DFT results

Formula & Symmetry & System & Method & Density of states within about 0.4 eV of the Fermi energy [states/eV per atom] \\
\hline
BiGaSe2Te & No. 156 & at 1.5 GPa & DFT-LDA & 0.238 \\